First-principles data

lanthanum plutonium oxide (LaPuO5) in C2/c, #15 by DFT (r2SCAN) → net spin moment 0.0 μB per atom
palladium indium antimonide (Pd5InSb) in P4/mmm, #123 by DFT (r2SCAN) → theoretical SOC-corrected band gap 0.00 eV